First-principles data

decomposition of CH₂NH₂* into CH₂NH* and H* over Si/Ti-terminated TiSi₂(131) in the C54 phase (lattice constants ordered a < b < c) by harmonic transition-state theory on optB88-vdW//rev-vdW-DF2 (remark: the same calculation in rev-vdW-DF2 missed its lab check on barriers) → log10 k_fwd (s⁻¹) at 200 °C 4.5, log10 k_fwd (s⁻¹) at 300 °C 6.0, log10 k_fwd (s⁻¹) at 400 °C 7.0, log10(k_rev/s⁻¹) at 300 °C, per site at unit coverages 4.4